Computed values

We ran r²SCAN+rVV10 on the ZrPbO3 (010) surface in P21/c (11.1 Å thick) and found that its EA is 2.02 eV.
When Cd6Sr2RaAs6 in P-31m is calculated with PET-MAD-S 1.6 (machine-learned potential), the bulk modulus B_0 is 47 GPa.
When CaYSn2 in P4/mmm is calculated with PBEsol, the bulk modulus B_0 is 53 GPa.
When the AuKSe (010) surface in Cmcm (12.2 Å thick) is calculated with PBEsol, the EA is 2.53 eV.
When the CrV (111) surface in Fd-3m (13.3 Å thick) is calculated with MS-B86bl, the electron work function is 3.93 eV.
We ran r²SCAN on substitutional magnesium on the lead site (MgPb) in beta-PbO2 (with 25% magnesium) and found that its total spin moment m_s of the cell is 2 μB and its max. atomic spin moment m_s is 0.372 μB.
We ran HSE06 on CuAgLa2 in P4/mmm and found that its calculated band gap E_g is 0.00 eV.
When the PtCa2O4 (100) surface in Pbam (11.4 Å thick) is calculated with MACE-MPA-0+D3(BJ) (machine-learned potential), the surface energy per unit area is 2.01 J m⁻².